At the r²SCAN level, Ti4Au2SiN2 [P6_3/mmc] shows a magnetization M of 0.00 μB per atom.
According to r²SCAN+rVV10, Li2MgBr4 [Cmmm] has a magnetization M of 0.00 μB per atom.
According to HSE06+D3, KMo2O4F5 [C2] has a magnetization M of 0.00 μB per atom.
At the r²SCAN level, ErScS3 [Pnma] (remark: 4f moments left out) shows a magnetization M of 0.00 μB per atom.
At the r²SCAN level, La24OTe45I [Cm] shows a magnetization M of 0.00 μB per atom.
At the r²SCAN level, Mg2IrO4 [Imma] shows a magnetization M of 0.00 μB per atom.
According to r²SCAN+rVV10, trigonal potassium fluorogermanate has a magnetization M of 0.00 μB per atom.
At the r²SCAN level, LuV21Te22Se17S3 [Cm] (remark: the magnetic order is undecided) shows a magnetization M of 0.47 μB per atom.
According to r²SCAN+rVV10, CsRu4Ge3 [P4/mmm] (remark: the magnetic order is undecided) has a magnetization M of 0.32 μB per atom.
According to r²SCAN+U, K3MoO5 [P63mc] has a magnetization M of 0.00 μB per atom.
At the r²SCAN level, Ti3V2N6 [P21/m] shows a magnetization M of 0.00 μB per atom.
At the r²SCAN level, WOsIr2 [Cmcm] shows a magnetization M of 0.00 μB per atom.
According to r²SCAN, La23TcO24(SO)(O2)11 [Pm] (remark: the magnetic order is undecided) has a magnetization M of 0.06 μB per atom.
According to r²SCAN, Na2IrN [Immm] has a magnetization M of 0.00 μB per atom.
According to r²SCAN, AlSi23C23N [P3m1] has a magnetization M of 0.00 μB per atom.
According to r²SCAN, Rb2Mg7Mo12O32 [P3m1] has a magnetization M of 0.00 μB per atom.
At the r²SCAN level, L21 Ru2TiGe shows a magnetization M of 0.00 μB per atom.
According to r²SCAN, Zr2BN [R-3m] has a magnetization M of 0.00 μB per atom.
At the r²SCAN level, NdCuS2 [P21/c] (remark: 4f moments left out) shows a magnetization M of 0.00 μB per atom.
According to r²SCAN, W15Ga [Pm-3m] has a magnetization M of 0.00 μB per atom.
At the r²SCAN+rVV10 level, NiIrGe2 [Pmn2_1] shows a magnetization M of 0.00 μB per atom.
According to GGA-PBEsol, ZrN (zirconium mononitride) [P6_3/mmc] has a magnetization M of 0.00 μB per atom.
According to r²SCAN, W3ReSi8 [P4/mmm] has a magnetization M of 0.00 μB per atom.
At the HSE level, Sr2Mn2O4Se [Pnma] shows a magnetization M of 0.00 μB per atom.
At the r²SCAN level, HfZr3Ti5 [P-6m2] shows a magnetization M of 0.03 μB per atom.
At the r²SCAN level, Cs2In2O3(O2) [C2] shows a magnetization M of 0.00 μB per atom.
According to r²SCAN, CuCd2Zn4AlS8 [P-42m] has a magnetization M of 0.00 μB per atom.
According to r²SCAN, BaSr7Si4Se6 [P2_1/m] has a magnetization M of 0.00 μB per atom.
According to r²SCAN, TiNb2Mo2Tc2 [I4/mmm] has a magnetization M of 0.00 μB per atom.
At the r²SCANh level, AgPdO3 [Cmmm] (remark: the magnetic order is undecided) shows a magnetization M of 0.11 μB per atom.
According to r²SCAN, Ti7Al4Bi2 [P2_1/m] (remark: the magnetic order is undecided) has a magnetization M of 0.00 μB per atom.
According to HSE, Zn6PtO8 [Pnnm] has a magnetization M of 0.00 μB per atom.